Simulation summary

The (11-20) surface of Ta2C [P-31m] (10.7 Å film) was studied in PBEsol, where its surface formation energy equals 3.9 J/m^2.